{"compound": "post-reaction complex of the gas-phase protolysis Mo(N(CH3)2)4 + HI → Mo(N(CH3)2)3I + HN(CH3)2", "system": "singlet state", "method": "ωB97X-D3(BJ)", "H–N distance (bond formed in the reaction) [Å]": 1.02, "Mayer bond order of the H–N bond formed in the reaction": 0.92}
{"compound": "product complex of the gas-phase silylation Zr(N(CH3)2)4 + SiH4 → Zr(N(CH3)2)3(SiH3) + HN(CH3)2", "system": "singlet state", "method": "ωB97X-D3(BJ)", "H–N distance (bond formed in the reaction) [Å]": 1.02, "Mayer bond order of the H–N bond formed in the reaction": 0.94}
{"compound": "transition state of the gas-phase protolysis Ti(N(CH3)2)3Cp + HCOOH → Ti(N(CH3)2)2(HCOO)Cp + HN(CH3)2", "system": "elementary reaction 2 of 2 in the spin-singlet route", "method": "ωB97X-D3(BJ)", "H–N distance (bond formed in the reaction) [Å]": 1.05, "Mayer bond order of the H–N bond formed in the reaction": 0.81}
{"compound": "transition state of the gas-phase protolysis Mo((CH3)3CN)2(N(CH3)2)2 + CH3OH → Mo((CH3)3CN)2(N(CH3)2)(CH3O) + HN(CH3)2", "system": "singlet pathway", "method": "ωB97X-D3(BJ)", "length of the forming H–N bond [Å]": 1.36, "H–N Mayer bond order (forming bond)": 0.34}